First-principles data

formula, case, theory, remark, co-adsorption energy of both molecules before reaction (negative if bound) [eV], reaction energy (from the separated reactants to the separated products) [eV], "reaction energy (from the separated reactants to the separated products, at the best site found) [eV]", "reaction energy (from the separated reactants to the adsorbed products, before desorption) [eV]"
α-cristobalite SiO2(101) with 4.9 single silanols per nm², "etch step (*O)2(*S)SiF + HF(g) + H2O(g) → (*O)(*S)SiF2 + *OH + H2O(g) (HF breaking the Si-O back bond, with H2O as the proton's relay; S in place of one of the site's O neighbours), 1.63 nm² cell", r2SCAN+rVV10, not checked against measurements, -1.31, 0.03, -0.34, -0.42